Simulation summary

Compound & Symmetry & System & Theory & Remark & log₁₀ c_v for 50% I trapping at 100 °C (c_v in vacancies per host atom) & log₁₀ c_v for 50% I trapping at 400 °C (c_v in vacancies per host atom) & log₁₀ c_v for 50% I trapping at 800 °C (c_v in vacancies per host atom) \\
\hline
SiTi & Pnma & iodine trapped by the silicon vacancy & PBEsol on rescaled r2SCAN geometries & not checked against measurements; the lowest interstitial has a host atom off its site, which may take a high barrier to reach; in the undisturbed crystal it would dissolve less, bind to vacancies much more strongly and perhaps move faster; the small cell strains the interstitial, raising its energy & -87.7 & -48.5 & -30.3 \\
CTi & Fm-3m & iodine trapped by the carbon vacancy & r²SCAN & not checked against measurements; the small cell strains the interstitial, raising its energy; the small cell strains the trapped impurity, raising its energy & -52.9 & -28.8 & -17.7 \\